Simulation summary

| Crystal | System | Theory | Remark | Trap depth Ec − Et (0/2−) [eV] | Trap level Et − Ev (0/2−) [eV] |
|---|---|---|---|---|---|
| interstitial oxygen in amorphous InGaZnO₄ | at a site where it rests at charge 0 as a peroxide ion, with O bonded to Ga at 1.88 Å, Zn at 1.98 Å, and O bonded to Zn at 2.02 Å, In at 2.45 Å | HISS | a learned potential made the glass; not checked against measurements, and a related check on crystals missed; one site in one model; includes a lasting rearrangement of the glass | 1.61 | 1.84 |